Fe2PdAl2B2 in Cmmm | PBEsol | lowest zone-center optical phonon frequency (negative if imaginary): 95.52 cm⁻¹
TiPt3Se8 in P-3m1, neutral Ti-on-Pt antisite (site 1 of 2), 36-atom cell, from the pure elements | rVV10 | defect formation enthalpy ΔH_f: -1.52 eV
Zn4Ag4Ba(001) surface in I4/m, 9.1 Å film | SG4 (remark: doubtful: it includes the strain energy of another functional's geometry) | E_surf: 0.95 J/m2
Ba2Zn in I4/mcm, (101) surface, 13.7 Å film | PBEsol+D3(BJ) | workfunction: 2.48 eV
AlNi2O4 in I41/amd, neutral B interstitial, 28-atom cell | WC | DOS within ~0.4 eV of E_F: 0.440 states/eV per atom | spin polarization near the Fermi level: -9.09 % | total spin moment per cell: 15.61 μB | highest spin moment of any atom: 1.548 μB
GaCuY2(110) surface in Fm-3m, 7.4 Å film | HSE06 | computed band-gap energy: 0.00 eV
La2Ni3P4 in P-4m2, neutral Ni vacancy (site 2 of 3), 36-atom cell, from the pure elements | PBEsol | defect formation enthalpy ΔH_f: 1.16 eV
Zr3Y(0001) surface in P63/mmc, 5.2 Å film | PBEsol | workfunction: 3.58 eV
Ge2Sn2SeTe3 in P4mm | HSE06 | computed band-gap energy: 0.59 eV
Zr2HfSe3Te3, Sb on the Te site (site 3 of 3) in a sheet, 1 in 9 | r²SCAN+SOC | workfunction: 5.28 eV
Mn2LaBaS5 in P4/mmm, neutral S-on-Mn antisite defect, 36-atom cell | HSE06 (remark: not the ground state) | DOS within ~0.4 eV of E_F: 0.166 states/eV per atom | spin polarization near the Fermi level: 82.21 % | total spin moment per cell: 27 μB | highest spin moment of any atom: 4.185 μB
GaIn5N5Sb in P3m1, neutral vacancy on the N sublattice (site 4 of 5), 36-atom cell, from the pure elements | mBEEF (remark: doubtful: it includes the strain energy of another functional's geometry) | defect formation enthalpy ΔH_f: 1.73 eV